DFT results

rutile titanium dioxide, point defect Fe_Ti, charge 0, spin 2, about D2h symmetry | PBEsol on HSE06 geometries | summed spin population Σρ(Fe) 3.10 electrons | summed spin population Σρ(O) 0.71 electrons | summed spin population Σρ(Ti) 0.19 electrons
baddeleyite-type hafnium oxide, point defect Fe_Hf, Q = -2, S = 2, ~C1 | PBEsol on HSE06 geometries | summed spin population Σρ(Fe) 3.61 electrons | summed spin population Σρ(Hf) 0.03 electrons | summed spin population Σρ(O) 0.36 electrons
β-silicon nitride, point defect Fe_Si, charge state -2, S = 2, approximately Cs symmetry | hybrid DFT (HSE06) | summed spin population Σρ(Fe) 3.58 electrons | summed spin population Σρ(N) 0.33 electrons | summed spin population Σρ(Si) 0.09 electrons
Si2N2O (Cmc21), Fe on Si's site, charge +1, spin 3/2, about C1 symmetry | r2SCAN on HSE06 geometries (remark: the ground state is unsure) | summed spin population Σρ(Fe) 2.55 electrons | summed spin population Σρ(N) 0.19 electrons | summed spin population Σρ(O) 0.17 electrons | summed spin population Σρ(Si) 0.08 electrons
c-silicon, point defect Fe_i, S = 1 center with charge 0, pseudo-Td symmetry | PBEsol on HSE06 geometries | summed spin population Σρ(Fe) 1.86 electrons | summed spin population Σρ(Si) 0.14 electrons
wurtzite GaN (P63mc), interstitial Fe, charge +2, spin 2, about Cs symmetry | PBEsol on HSE06 geometries | summed spin population Σρ(Fe) 3.12 electrons | summed spin population Σρ(Ga) 0.11 electrons | summed spin population Σρ(N) 0.77 electrons